First-principles data

* the reaction Co(iPr-dad)2* → Co(CH3CH(CH3)NCHCNCH(CH3)CH3)(iPr-dad)* + H* on Si-terminated CoSi2(111) precovered with 6.1 H per nm², 1.49 nm² cell, iPr-dad: 1,4-diisopropyl-1,4-diazabutadiene: rev-vdW-DF2 (remark: this method missed its lab check on clean surfaces' barriers) activation energy from the adsorbed reactant 1.14 eV, transition-state destabilisation relative to the clean surface, both energies referenced to the gas (positive = less stable) 0.51 eV
* O-vacancy defect in a-In-Ga-Zn-O of metal composition In:Ga:Zn = 3:1:2 (atomic), 168-atom sample no. 3: HSE06 + transition-state theory with r²SCAN prefactors (remark: a learned potential made the glass; not checked against measurements; corrected for the glass's own relaxation) lg(D$_{0}$ / cm² s⁻¹), charge state +2, Arrhenius fit over 100–400 °C -1.5
* 4H-silicon carbide, point defect $\mathrm{Hg_{Si}}$, 4H polytype, charge 0, spin 1, on the hexagonal site of Si, about Cs symmetry, nucleus: C with 4 Si at 1.88 to 1.90 Å, 5.49 Å from the atom with the most spin, mean of 2 alike: DFT-HSE06 smallest-magnitude principal value of the ¹³C hyperfine tensor 1.51 MHz, intermediate-magnitude principal value of the ¹³C hyperfine tensor 1.69 MHz, largest-magnitude principal value of the ¹³C hyperfine tensor 13.6 MHz, core-polarization contribution to the ¹³C isotropic hyperfine coupling constant -4.53 MHz
* baddeleyite-type (P21/c) ZrO$_{2}$ with Mg substituting 3.12% of the cations, dopant-compensating vacancies on 1.56% of the O sites and additional uncompensated vacancies on 1.56% of the O sites, stress-free, one quasi-random Zr31MgO62 cell: r²SCAN+rVV10 density ρ 5.703 g/cc, ω$_{eff}$ of the polar phonons 352 cm-1
* Al(CH3CH(CH2)CH3)2(iPr-amd) adsorbed on Al-terminated Ni2Al3(10-11), iPr-amd: N,N'-diisopropylacetamidinate: RPBE//rev-vdW-DF2 (remark: the same calculation in rev-vdW-DF2 missed its lab check; some starts fell apart, so it may be short-lived) adsorption energy ΔE$_{ads}$ (exothermic negative) 0.98 eV, formation energy (reference phases: Al(s), CH$_{4}$(g), NH$_{3}$(g), H$_{2}$(g)) 14.80 eV
* bare C54-TiSi2(001), C atom (in CH3Cl2Si; bonded to 3 H and Si) of reacted SiMeCl3 (split into CH3Cl2Si (on Si and Ti) and Cl (on Ti)), coverage 0.64 per nm²: r²SCAN ΔSCF on r²SCAN+rVV10 geometries (remark: not checked against measurements; the thin slab distorts; the surface is metastable, as it has a lower form; other products may be lower; a charge-transfer final state, so the main line may lie higher) core-level C 1s binding-energy shift (relative to C bonded to 3 H and Si in gaseous SiMeCl3, after adding the adsorbate-free surface's work function) -2.33 eV, final-state (screening) part of the C 1s shift (relative to C bonded to 3 H and Si in gaseous SiMeCl3, after adding the adsorbate-free surface's work function) -2.01 eV
* gas-phase dissociation MgCp(vinyl)⁺ → MgCp + C2H3⁺: ωB97M-V//ωB97X-D3(BJ) (remark: not checked against measurements) E$_{diss}$ at 0 K 3.43 eV
* gas-phase dissociative ionization e⁻ + Sb(NEtMe)2(OH) → Sb(NEtMe)(OH)⁺ + NEtMe + 2 e⁻: B2GP-PLYP-D3(BJ)//ωB97X-D3(BJ) (remark: not checked against measurements) thermochemical threshold E$_{th}$(0 K) 8.61 eV
* slab model of the antipolar orthorhombic Pbca HfO$_{2}$ (100) surface (free-standing, 6 cation layers), indexed on a 10.0 × 5.2 × 5.0 Å cell, with 4 H2O taken up on each face per 26 Å² cell: PBEsol on r²SCAN+rVV10 geometries (remark: the same calculation in r2SCAN+rVV10 missed its lab check; the bare film is only metastable) energy of adsorption on the initially bare film, per H$_{2}$O (negative when energetically favoured) -1.236 eV
* Si(100)-(2×1), with one H on each dimer atom, etch step (*Si)2(*SiH)Si• + SF4(g) → (*Si)2(*SiH)SiF + SF3(g) (the dangling bond taking F from SF4), 1.18 nm² cell: RPBE//r²SCAN+rVV10 (remark: r2SCAN+rVV10 missed its lab check on barriers; semilocal DFT tends to lower or remove radicals' barriers) activation energy from the adsorbed state 0.44 eV, ΔE$_{TS}$ vs. isolated reactants 0.45 eV, E$_{a}$,rev (from adsorbed products) 1.53 eV
* monoclinic ZrO2 [P21/c], V migration by the interstitial mechanism, path: the lowest for long-range travel along one line, charge +2: DD-r²SCAN (remark: a rival form or path lies close; the supercell may bias an open shell's anisotropy; not checked against measurements) strain derivative of the migration barrier for biaxial strain in the (001) plane (tensile positive) -93 meV/%, slope of the hopping barrier versus tensile strain for uniaxial loading along [100] -115 meV/%
* am-Ga$_{2}$O$_{3}$, O atom (bonded to 3 Ga; 2.53 Å from the defect) at interstitial H (charge -1; as H on metal; nearest metals Ga at 1.6 Å, Ga at 1.8 Å, Ga at 2.8 Å, Ga at 2.8 Å and Ga at 3.0 Å): DFT-r2SCAN (remark: not checked against measurements; a learned potential made the glass; usually not the lowest form at this charge; includes a lasting rearrangement of the glass; without the cell's charged background, about 0.2 eV higher per unit of positive charge; with the core hole its sign may differ) initial-state oxygen 1s core-electron binding energy minus its mean value in the film without defects 0.33 eV, defect-induced initial-state shift in the O 1s binding energy of the same atom 0.04 eV